crystal, system, functional, remark, result
amorphous Ga-Zn oxide (Ga:Zn = 1:2), "Zn atom (bonded to 3 O; to 4 O without the defect; 3.34 Å from the defect) at an O vacancy holding two H (charge +2; as one H on metal and a hydroxyl; the missing O was bonded to 2 Ga and 1 Zn; nearest metals Ga at 1.9 Å, Ga at 1.9 Å, Ga at 2.9 Å, Zn at 3.0 Å and Zn at 3.3 Å)", HSE06 on r2SCAN geometries, such values missed their lab check; a learned potential made the glass, nuclear quadrupole coupling constant C_Q of ⁶⁷Zn 52.1 MHz
amorphous Ga-Zn oxide (Ga:Zn = 1:5), "Zn atom (bonded to 4 O; 3.28 Å from the defect) at an O vacancy holding one H (charge +1; as H on metal; the missing O was bonded to 1 Ga and 3 Zn; nearest metals Zn at 1.9 Å, Ga at 2.0 Å, Zn at 2.0 Å, Zn at 2.4 Å and Zn at 3.1 Å)", r2SCAN meta-GGA, such values missed their lab check; a learned potential made the glass, nuclear quadrupole coupling constant C_Q of ⁶⁷Zn -19.2 MHz; asymmetry parameter of the nuclear quadrupole interaction 0.79